DFT results

DD-r2SCANH predicts that orthorhombic zinc metasilicate (ZnSiO3) in Amm2, orthorhombic has a computed band gap of 7.1 eV.